DFT results

Within PBEsol, at the ground state's structure, YF3 (space group P6_3/m) is found to have an estimated energy separation from the Ce³⁺ 5d state to the conduction band minimum of 0.89 eV.